DFT results

[r²SCAN] Rb₂IrAgH₆ in P3̄m1: calculated least direct gap with spin-orbit coupling = 3.25 eV
[r²SCAN] Rb6TeO6 in R-3: calculated least direct gap with spin-orbit coupling = 1.90 eV
[r²SCAN] Na₃WO₃N in Pmn2₁: calculated least direct gap with spin-orbit coupling = 3.97 eV
[r2SCAN+rVV10] Sb₂C₄O₅F₁₂ in C2/c: calculated least direct gap with spin-orbit coupling = 4.97 eV
[r²SCAN] Ga2TaSbO8 in Cmmm: calculated least direct gap with spin-orbit coupling = 2.44 eV
[r²SCAN] Zr₃Pd₄Bi₂Sb₂ in I4̄2m: calculated least direct gap with spin-orbit coupling = 1.08 eV
[r2SCAN+rVV10] SrI₂ in Pnma: calculated least direct gap with spin-orbit coupling = 3.92 eV
[r2SCAN+rVV10] Ba₃Sb₂Se₇ in C2/c: calculated least direct gap with spin-orbit coupling = 1.43 eV
[r2SCAN+rVV10] Cs₂ThBr₄F₂ in C2/m: calculated least direct gap with spin-orbit coupling = 4.71 eV
[r2SCAN+rVV10] Na₂MgHf₂Te₆ in C2/m: calculated least direct gap with spin-orbit coupling = 0.88 eV
[r²SCAN] CaHf(PO4)2 in C2/m: calculated least direct gap with spin-orbit coupling = 4.96 eV
[r²SCAN] K₃Tl₂InO₆ in C2/m: calculated least direct gap with spin-orbit coupling = 1.69 eV